1. monoclinic AuS (space group C2/m): TPSS (remark: doubtful: it includes the strain energy of another functional's geometry) relative energy vs. the P21/c polymorph -33.43 meV/atom
2. 1T-PtSe2 (space group P-3m1): PET-OMAD-S (machine-learned potential) (remark: doubtful: it includes the strain energy of another functional's geometry) relative energy vs. the P21/c polymorph -124.9 meV/atom
3. cubic WO3: PET-OMAD-S (machine-learned potential) relative energy vs. the P21/c polymorph 21.04 meV/atom
4. cubic C6N4 (space group Pm-3m): OFR2 (remark: doubtful: it includes the strain energy of another functional's geometry) relative energy vs. the P21/c polymorph -347.6 meV/atom
5. monoclinic Cl (space group C2/m): r2SCAN+D3(BJ) relative energy vs. the P21/c polymorph 5.01 meV/atom